Calculated properties

tetragonal NbZn$_{3}$Pt$_{4}$ [I4/mmm]; r²SCAN; volume per atom 14.9 Å^3/atom
monoclinic CaGe$_{2}$O$_{5}$, uniaxial [010] strain of -3%; HSE06; calculated E$_{g}$ (direct) 4.809 eV
Heusler ScCu$_{2}$In; PBEsol; ρ(300 K) 14.2 μΩ-cm
monoclinic SnSi$_{6}$C [Pm], -1.5% biaxial strain parallel to (100); r²SCAN; volume per atom 18.1 Å^3/atom
L12 Ni$_{3}$Sn; HISS; frequency of the lowest Γ-point optical mode (negative values denote imaginary frequencies) 148.2 cm-1
monoclinic Sr$_{2}$AgCuS$_{4}$ [C2/m]; r2SCAN-L; calculated E$_{g}$ (direct) 0.654 eV
tetragonal Y$_{3}$Ir$_{2}$Pd [P4/mmm]; r²SCAN; direction-averaged ω$_{p}$ 4.988 eV; in-plane Drude plasma frequency 4.431 eV; ħω_p,c 5.947 eV; ρ$_{0λ}$ averaged over transport directions 12.60 10⁻¹⁶ Ω m²; (ρλ)_ab 13.29 10⁻¹⁶ Ω m²; ρ$_{0λ}$ along c 11.43 10⁻¹⁶ Ω m²
HfSiC2 [Pmc21], -3.6% biaxial strain in the (001) plane, other dimensions held; PBEsol; E$_{strained}$ − E$_{unstrained}$ 53.89 meV/atom; mean in-plane normal stress in the tension-positive convention -20.63 GPa
rhombohedral NaBiTi$_{2}$O$_{6}$ [R3], fixed NaBiHf$_{2}$O$_{6}$ cell; PBEsol+DMFT; largest long-lived d-shell local moment in the paramagnetic state 0.000 Bohr magnetons; max. instantaneous d moment 1.207 Bohr magnetons
In3Se2S2 [C2/m], -4.5% biaxial strain in the (001) plane; LDA; volume per atom 21.8 Å^3/atom
monoclinic PbSi$_{5}$ [C2/m]; MACE-MPA-0 (machine-learned potential); frequency of the lowest Γ-point optical mode (negative values denote imaginary frequencies) 41.70 cm-1
monoclinic PbCd$_{3}$Se$_{4}$ [Cm]; r²SCAN; E$_{form}$ -0.66 eV per atom
tetragonal GeSiO$_{4}$ [I4$_{1}$md], uniaxial [110] strain of -2%; rigid-ion Morse (force field); E$_{strained}$ − E$_{unstrained}$ 3.942 meV/atom; σ (uniaxial, tension positive) -7.128 GPa
Hf2Ti2O [P4/mmm]; PBEsol; electronic DOS in a window of about ±0.2 eV centered on the Fermi energy 0.861 states/eV per atom
hexagonal GeTe$_{2}$ [P6$_{3}$mc]; r2SCAN+rVV10 (remark: without LO-TO splitting); highest-frequency Γ mode without LO–TO splitting 185 cm-1
hexagonal Ca$_{3}$BBiO$_{3}$ [P6$_{3}$/mmc], fixed Ca$_{3}$BSbO$_{3}$ cell; r2SCAN+D4; frequency of the lowest Γ-point optical mode (negative values denote imaginary frequencies) 58.73 cm-1; mean electronic dielectric constant ε$_{∞}$ 5.373; orientationally averaged refractive index in the long-wavelength limit 2.318; birefringence n$_{∥}$ − n$_{⊥}$ relative to the optic axis -0.141
triclinic Sr$_{3}$Hf$_{3}$Sb$_{2}$P$_{4}$ [P-1]; r2SCAN+SOC (remark: doubtful: it includes the strain energy of another functional's geometry); E$_{form}$ -1.20 eV per atom
Mg5Ni [P4/mmm]; HSE06; calculated bandgap energy 0.00 eV
SrBaBr2 [R-3m]; PBEsol (remark: without LO-TO splitting); highest-frequency Γ mode without LO–TO splitting 128 cm-1
triclinic Ba$_{2}$Se$_{2}$S [P-1]; r²SCAN; bulk modulus B$_{0}$ 38 GPa
trigonal Ba$_{2}$ZnAu [P3m1]; PBEsol; (ρλ)_ab 20.70 10⁻¹⁶ Ω m²; ρ$_{0λ}$ along c 20.30 10⁻¹⁶ Ω m²; isotropic Poisson ratio (VRH) 0.320; isotropic aggregate V$_{P}$ 2.042 km/s; aggregate shear-wave velocity V$_{S}$ 1.051 km/s; Debye temperature (elastic) 103.6 K
La2Pd2SnAs [P-6m2]; LAK (remark: doubtful: it includes the strain energy of another functional's geometry); E$_{form}$ -1.05 eV per atom
tetragonal Ti$_{3}$Au$_{2}$ [I4/mmm]; r²SCAN; D$_{calc}$ 10.51 g cm⁻³; average nearest-neighbor distance ⟨d$_{NN}$⟩ 2.745 Å; a 3.303 Å; unit cell dimension c 15.57 Å; mean distance d$_{avg}$ of the 14 nearest atoms from the Ti site 2.996 Å
orthorhombic VMoIrAu [Pmmm]; PET-OMat-S (machine-learned potential); bulk modulus B$_{0}$ 237 GPa